First-principles data

According to SevenNet-l3i5 (machine-learned potential), Sr2RuGaN (space group P4/mmm, #123) has a lowest optical-branch frequency at the BZ center (negative for an imaginary mode) of -762.0 1/cm.

At the DFT-LDA level, Lu3SnC (space group Pm-3m) (on the lattice of Sc3SnC) shows a D(E) averaged from about 0.2 eV below to about 0.2 eV above EF of 0.343 states/eV per atom.